Calculated properties

rev-vdW-DF2 run on reaction Ir(CH2CHCH2)(CO)3(g) + 7 H2O2(g) → Ir(s) + 3 CO2(g) + 3 CO(g) + 3/2 H2(g) + 8 H2O(g) (remark: this method missed its lab check, putting depositions too far uphill) finished: electronic reaction energy = -19.58 eV, reaction free energy with each gas at 1 bar (200 °C) = -24.81 eV, reaction free energy with each gas at 1 bar (300 °C) = -25.79 eV, reaction free energy with each gas at 1 bar (400 °C) = -26.74 eV
rev-vdW-DF2 run on the reaction ZrCpCl3(g) + 99/16 [Al(CH3)2Cl]2(g) → ZrAl3(s) + 17/4 Al(CH3)2Cp(g) + 41/8 AlCl3(g) + 65/4 H2(g) (remark: this method missed its lab check, putting depositions too far uphill) finished: electronic reaction energy = 18.32 eV, reaction free energy with each gas at 1 bar (200 °C) = 5.48 eV, reaction free energy with each gas at 1 bar (300 °C) = 3.41 eV, reaction free energy with each gas at 1 bar (400 °C) = 1.34 eV